| Formula | Space group | Case | Method | Remark | Result |
|---|---|---|---|---|---|
| YbBr2 | Pnnm | (001) surface, 10.6 Å film | HSE06 | 4f levels left out | computed band-gap energy 5.3 eV |
| AuCsF6(11-20) slab | R-3 | 8.0 Å film | r²SCAN+SOC | - | electron affinity χ 6.2 eV |
| InCu2Pd8 | C2/m | - | SevenNet-0 (machine-learned potential) | - | enthalpy of formation -0.2 eV/atom |
| LuAu4 | I4/m | (100) surface, 9.9 Å film | r2SCAN | - | electronic DOS in a window of about ±0.2 eV centered on the Fermi energy 0.366 states/eV per atom |
| SnNiNb | F-43m | neutral nickel monovacancy, 24-atom cell | PBEsol | - | electronic DOS in a window of about ±0.4 eV centered on the Fermi energy 0.805 states/eV per atom |
| TaPtS2Se2 | P3m1 | neutral Se vacancy (next to 3 Pt), 24-atom cell | vdW-DF3-opt2 | - | electronic DOS in a window of about ±0.4 eV centered on the Fermi energy 0.393 states/eV per atom |
| Sr2Cu3O5 | Cmmm | In substituting for Cu (site 1 of 2), 1 in 12 | PBEsol+D3(BJ) | - | electronic DOS in a window of about ±0.4 eV centered on the Fermi energy 0.215 states/eV per atom |
| Y2Te3 | Fddd | - | r2SCAN | - | lattice constant a 8.770 Å; unit cell dimension b 12.34 Å; lattice parameter c 26.19 Å |
| CrTa2S6 | C2/m | - | r²SCAN+D3(BJ) | - | enthalpy of formation -1.2 eV/atom |
| Mo4VTa5 | P4/mmm | - | r²SCAN+SOC | doubtful: it includes the strain energy of another functional's geometry | enthalpy of formation -0.2 eV/atom |
| TiKCs2F6 | Fm-3m | - | SOGGA11 | - | electronic DOS in a window of about ±0.4 eV centered on the Fermi energy 0.423 states/eV per atom; spin polarization around the Fermi energy 99.37 %; max. atomic spin moment ms 0.895 μ_B |
| CsLuTe2 | P63/mmc | (11-20) surface, 8.8 Å film | r2SCAN | - | surface energy γ 0.4 J/m^2 |
| Zn4PdCa2Si3 | P-4m2 | strontium-for-calcium substitution, 1 in 8 | optPBE-vdW | doubtful: it includes the strain energy of another functional's geometry | substitutional energy 0.0 eV |
| In3Ga2As3Sb2 | Imm2 | (100) surface, 6.5 Å film | HISS | - | electron affinity χ 4.5 eV |
| Al3RhCa2 | R-3m | neutral calcium-on-aluminum antisite defect, 24-atom cell | PBEsol | - | electronic DOS in a window of about ±0.4 eV centered on the Fermi energy 0.535 states/eV per atom |
| NiCO5 | P1 | - | r2SCAN | doubtful: a missing or small moment may come from starting with too little spin, or none | computed widest DOS gap near the Fermi level EF 1.146 eV; computed highest occupied to lowest unoccupied eigenvalue gap 1.146 eV |
| MnIr2Al4 | R-3m | - | MACE-MPA-0 (machine-learned potential) | - | volume per atom 15 A^3/atom |
| ZnCd4SeTe4 | Cm | - | r2SCAN | - | lattice constant a 14.94 Å; unit cell dimension b 4.509 Å; lattice parameter c 11.04 Å |
| Nb2Ti2CN3(110) slab | P4/mmm | 8.6 Å film | PBEsol | - | electronic DOS in a window of about ±0.2 eV centered on the Fermi energy 0.465 states/eV per atom |
| Zr2Mo3Si4 | P21/c | neutral Si vacancy (next to 5 Mo, 1 Si and 3 Zr), 36-atom cell | r2SCAN | - | average nearest-neighbor outward relaxation at the defect site -0.022 Å; maximum change in position of a host atom 0.122 Å |
| ZrRuAl | P-62m | - | r2SCAN | - | lattice constant a 7.289 Å; lattice parameter c 3.322 Å; D_calc 7.147 g/cm³; mean distance to the closest neighbouring atom 2.662 Å; closest atom–atom distance 2.551 Å |
| Al2Au8Y(110) slab | C2/m | 12.1 Å film | r²SCAN+D3(BJ)-ATM | - | surface energy γ 1.3 J/m^2 |
| Zn2MgHgTe4 | Pm | - | PBEsol | - | polycrystalline longitudinal sound velocity 3.389 km/s; transverse sound velocity vt of the polycrystalline aggregate 1.718 km/s; Debye temperature from elastic constants 183.1 K |
| Ga3Al2P5 | Imm2 | - | PBEsol | - | volume per atom 20 A^3/atom |
| RuPd3Si2Ge2 | Pm | - | PBEsol | - | enthalpy of formation -0.5 eV/atom |
| Zn3Cd5S3Se5 | P3m1 | arsenic-for-sulfur substitution (site 1 of 3), 1 in 9 | HSE06 | doubtful: it includes the strain energy of another functional's geometry | substitutional energy 2.5 eV |
| WNbTa2C4(11-20) slab | R3m | 7.8 Å film | r²SCAN+SOC | - | electronic DOS in a window of about ±0.2 eV centered on the Fermi energy 0.388 states/eV per atom |
| Mg2TiO4 | Pbam | V substituting for Ti, 1 in 4 | PBEsol | - | total spin moment per cell 1 μ_B; max. atomic spin moment ms 0.779 μ_B |
| PdPtSi2(010) slab | P21/m | 3.6 Å film | r2SCAN | - | electronic DOS in a window of about ±0.2 eV centered on the Fermi energy 0.611 states/eV per atom |
| Ga8Ru5CoFe2 | I4/mmm | - | PBEsol | - | volume per atom 13 A^3/atom |
| In2NP | Cm | neutral indium monovacancy (site 3 of 6), 36-atom cell | r2SCAN | doubtful: the result may have an error that comes from the set-up or the analysis | average nearest-neighbor outward relaxation at the defect site 0.406 Å |
| AlGa4In2Sb7 | Imm2 | tellurium-for-antimony substitution (next to 1 Ga and 3 In), 1 in 14 | PET-OMat-S (machine-learned potential) | - | substitutional energy -0.3 eV |